DFT-PBEsol run on Ge (space group Fd-3m), ordered substitutional alloy with P occupying 1/16 of the Ge sites, cell formula Ge15P, SG F-43m, charge 0 finished: mean lattice constant a (of the host's cell) = 5.673 Å
DFT (r2SCAN) run on Ru (space group P63/mmc), ordered alloy with Ti on 1 of 16 Ru sites, neutral Ru15Ti cell of symmetry P-6m2 finished: mean lattice constant a (of the host's cell) = 2.707 Å, mean lattice constant c (of the host's cell) = 4.285 Å